Diffusion of interstitial gold in orthorhombic Si2N2O (Cmc21) (orthorhombic, charge state -1) was studied in DFT-r2SCAN, where its ΔE_m ([0 0 1] direction) equals 0.58 eV. C on Sb's site in InAlSb2 (P-4m2) was studied in r²SCAN+rVV10 with HSE06 band edges, where its transition level ε(0/-1) measured from the VBM equals 0.03 eV and its transition level ε(0/-1) measured down from the CBM equals 1.23 eV. Within DD-RSH-CAM, Zr(i) in tetragonal Zr3SiO8 (I-42m) (remark: further charges may be stable) is found to have a transition level ε(+1/0) measured from the VBM of 5.73 eV and a transition level ε(+1/0) measured down from the CBM of 1.02 eV. Within DFT-r2SCAN, the (001) surface of VIrSi (Pnma) (ending in V over Si) is found to have a sphere-integrated magnetisation of the outermost vanadium atoms of 2.10 Bohr magnetons. The (100) surface of Ba(OH)I (Pnma) (ending in I over O) was studied in r²SCAN+rVV10, where its outward displacement of the outermost I atoms relative to the slab centre equals -0.08 Å. Within DFT-HSE06, Cr on Sc's site in Sc4In2O9 (P-3c1) is found to have a transition level ε(0/-1) measured from the VBM of 4.69 eV and a transition level ε(0/-1) measured down from the CBM of 0.74 eV. The (10-10) surface of Mn4B2S6O25 (P-3) (ending in O over O, from the bulk band edges) was studied in DFT-HSE06, where its EA equals 1.96 eV. Cu migration by the vacancy mechanism in Cu2CdSiSe2S2 (C2) (charge: 1, path: the easiest) was studied in HSE06 on a learned potential's paths, where its migration energy equals 0.85 eV. Within r²SCAN with HSE06 band edges, F on O's site in CsCa(N3)3·H2O (P-1) (in equilibrium with the phases into which the crystal would decompose) is found to have a formation energy for E_F in the middle of the band gap of 1.61 eV. Mg(Al) in orthorhombic La3AlO6 (Cmc21) was studied in DFT-HSE06, where its transition level ε(+1/0) measured from the VBM equals 0.35 eV, its transition level ε(+1/0) measured down from the CBM equals 5.45 eV, its transition level ε(0/-1) measured from the VBM equals 0.94 eV and its transition level ε(0/-1) measured down from the CBM equals 4.86 eV. Within r²SCAN+rVV10, V(Sb)[0] in monoclinic BiSbTe3 (P2/m) (Sb-rich) is found to have an E_f of 1.19 eV. Within r²SCAN+rVV10, tetragonal GeTe2 (100) (I-42d) (top layer a half-occupied layer of Ge, then 2 Te) is found to have a tensile surface stress τ averaged over in-plane directions of 0.7 N/m.